orthorhombic BaNiSnSb (Cmcm, orthorhombic)
functional: HSE
density of states within about 0.2 eV of the Fermi energy: 0.330 states/eV per atom

In3AlP2Sb2 (P3m1)
functional: GGA-PBEsol
elastic tensor component C44: 20.74 GPa
Voigt-Reuss-Hill Poisson ratio ν_VRH: 0.298
Vickers hardness H_V from an empirical formula: 3.860 GPa
longitudinal sound velocity v_l (polycrystalline): 4.243 km/s
transverse elastic wave velocity in the polycrystal: 2.275 km/s
Debye characteristic temperature from elastic data: 247.8 K

hexagonal RuGe (P6/mmm, hexagonal), in the unit cell of FeGe
functional: r²SCAN
wavenumber of the lowest-lying optical phonon at the Brillouin zone centre (negative if imaginary): -129.5 cm^-1

KCd2BO3BrCl (R3), on the lattice of RbCd2BO3BrCl
functional: r²SCAN
remark: without LO-TO splitting
highest Γ-point phonon frequency: 1234 cm^-1

trigonal Pb₂SnSTe₂ (P3m1, trigonal)
functional: LDA (VWN)
computed smallest direct gap: 0.404 eV

tetragonal Na₂TlPSe₄ (I-42m, tetragonal), under 2 GPa pressure
functional: DFT-LDA
mean clamped-ion dielectric constant: 7.401
direction-averaged n(0): 2.720
birefringence (n_e − n_o): 0.255

orthorhombic MoHfTaC₃ (Imm2, orthorhombic)
functional: GGA-PBEsol
formation enthalpy: -0.6 eV/atom

TiMn2O6 (P-31m)
functional: r2SCAN+rVV10
remark: not the ground state
directional harmonic mean hole mass ⟨1/m_h*⟩⁻¹: 1.272 m_0
highest spin moment of any atom: 2.572 μ_B